DFT results

According to GGA-PBEsol, La6SbBiAs4 (C2) has a mean nearest-neighbour (NN) distance of bismuth for a coordination number of 6 of 3.206 Å and a mean nearest-neighbour (NN) distance of arsenic for a coordination number of 6 of 3.088 Å.
According to r2SCAN+D3(BJ), AuBiSbF12 (P1) has a mean nearest-neighbour (NN) distance of bismuth for a coordination number of 6 of 2.049 Å.
At the r2SCAN+rVV10 level, In3Bi2SbS6 (Cm) shows a mean nearest-neighbour (NN) distance of bismuth for a coordination number of 6 of 2.838 Å and a mean nearest-neighbour (NN) distance of antimony for a coordination number of 6 of 2.883 Å.
According to r²SCAN, Y5BiSc2O12 (P1) has a mean nearest-neighbour (NN) distance of bismuth for a coordination number of 6 of 2.377 Å.